Calculated properties

* SnLiBr3 [P2_1/m, monoclinic]: optB88-vdW cell volume per atom 31.4 Å³ per atom
* InTi7N2 [Fm-3m, cubic]: DFT-PBEsol cell volume per atom 14.2 Å³ per atom
* CuSr2LiO4 [P4/mmm, tetragonal], in the LiSr2AgO4 lattice: PBEsol+DMFT largest local d moment surviving at long times in the paramagnet 0.004 μ_B, maximum instantaneous local moment of a d shell 0.803 μ_B
* K2HSI [P2_1/m, monoclinic]: r2SCAN+D3(BJ)-ATM cell volume per atom 30.8 Å³ per atom